[r2SCAN+rVV10] pristine rutile SnO₂(110) after adsorption of 0.8 HCl/nm², 1.29 nm² cell (remark: from a provisional projection; sensitive to the slab's thickness): mean ICOHP of the intact back bonds to Sn before the modification (surface O bonded to 1 H of the added atoms) = -6.07 eV, mean ICOHP of the intact back bonds to Sn after the modification (surface O bonded to 1 H of the added atoms) = -4.13 eV